DFT results

At the r²SCAN level, nickel at the coincidence-lattice interface of iridium (111) with the titanium-terminated (111) face of TiN (most stable site, one solute atom per 1.02 nm², matched at 16:13 surface cells, rotated by 13.9°, TiN strained by 0.8% and 0.8%) (remark: an idealized interface, with no sites tried inside the TiN) shows a d_min(Ni-Ir) at the Ni solute of 2.62 angstrom, a Bader partial charge of the Ni impurity atom of 0.33 e, a m_Hirshfeld of the Ni solute of 0.00 Bohr magnetons and a nickel solute atomic volume from Voronoi analysis of 13.7 Å³.